Compound; Case; Functional; Remark; Isotropic ³³S hyperfine coupling a [MHz]; Axial ³³S hyperfine coupling b (A∥ = a + 2b) [MHz]
Si-I; pair made of a sulfur substitutional and a carbon substitutional, charge +1, spin 1/2, about C3v symmetry, nucleus: S with 3 Si at 2.30 to 2.31 Å, part of the defect, 3.21 Å from the atom with the most spin; HSE; "sensitive to the k-mesh; the isotropic part lacks core polarization"; 27.2; 1.31